According to PET-MAD-S 1.6 (machine-learned potential), ZrAuGe2 (P4/mmm, no. 123) has an elastic tensor component C44 of 41.44 GPa and a Poisson's ratio νH in the Hill approximation of 0.371. According to LDA, KNaIn2I2Br2 (P2/m) has a highest phonon frequency at q = 0 for the cell used in the calculation of 166.5 cm-1. At the HSE level, CaFe2Si2 (I4/mmm, no. 139) (remark: doubtful) shows a volume of 16.7 Å³ per atom. According to r²SCAN+SOC, LaLu2Cu (P4mm) has an electronic DOS in a window of about ±0.2 eV centered on the Fermi energy of 1.380 states/eV per atom and a mean Fermi speed of 2.424 10⁵ m/s. According to GGA-PBEsol, AgIn3As2Te2 (P-4m2, no. 115) has a bulk elastic modulus of 50 GPa. According to rev-vdW-DF2, W3Sn (Pm-3n) has an electronic DOS in a window of about ±0.2 eV centered on the Fermi energy of 0.502 states/eV per atom. According to MGGAC, NiPt3 (R-3m, no. 166) has an electronic DOS in a window of about ±0.4 eV centered on the Fermi energy of 1.138 states/eV per atom, a near-EF spin polarization of -40.75 % and a maximum spin magnetic moment on a single atom of 0.982 Bohr magnetons. According to HSE, KCoTe2 (R3m, no. 160) (on the lattice of KCoSe2) (remark: without LO-TO splitting) has a top zone-centre optical mode of 312 cm-1. According to LDA, Lu2CS (P63/mmc, no. 194) has a volume of 16.6 Å³ per atom. At the WC level, K2NaAgF6 (Fm-3m, no. 225) (on the lattice of K2NaCuF6) (remark: doubtful: a missing or small moment may come from starting with too little spin, or none) shows an electronic DOS in a window of about ±0.2 eV centered on the Fermi energy of 0.867 states/eV per atom. According to SOGGA, MgZn4S4Se (R3m) (+2% biaxial strain in the (0001) plane) has an E_strain of 6.401 meV per atom and a mean in-plane stress (negative in compression) of 2.602 GPa. According to HSE06+D3, ZrAs2O6F2 (P-3m1, no. 164) has a volume of 15.5 Å³ per atom.